DFT results

## (11-20) LiMoC<sub>2</sub> surface (R-3m, No. 166), 9.2 Å film
r²SCAN results
N(E) within ~0.2 eV of E<sub>F</sub>: 0.380 states/eV per atom

## EuRh2As2 (I4/mmm), (100) surface, 4.0 Å film
LDA results
N(E) within ~0.2 eV of E<sub>F</sub>: 1.461 states/eV per atom
spin polarisation of the electronic states near the Fermi level: 41.46 %
maximum site-projected spin moment: 6.646 μ_B

## TiAu2 (I4/mmm), (110) surface, 9.7 Å film
LDA results
N(E) within ~0.2 eV of E<sub>F</sub>: 0.782 states/eV per atom
maximum site-projected spin moment: 0.002 μ_B

## (10-10) anti-CdI2-type Ti<sub>2</sub>O surface, 12.9 Å film
LDA results
N(E) within ~0.2 eV of E<sub>F</sub>: 1.041 states/eV per atom